Zr2VN3 (Immm); PBEsol+DMFT at 600 K with a fixed double counting, paramagnetic; paramagnetic DMFT band gap: 0.0 eV; maximum DMFT instantaneous local moment √⟨m_z²⟩: 2.44 μB; maximum persistent local magnetic moment along one axis in the paramagnetic state (DMFT): 1.99 μB
GeInSe (R-3m); r2SCAN+rVV10; calculated minimum vertical gap between the valence and conduction bands: 0.40 eV